Simulation summary

| formula | symmetry | method | width of hyperbolic range [eV] | mean interband ε2 from 800 to 2500 nm |
|---|---|---|---|---|
| orthorhombic AlFePt$_2$ | Pmmn, No. 59 | DFT-r2SCAN | 0.00 | 39 |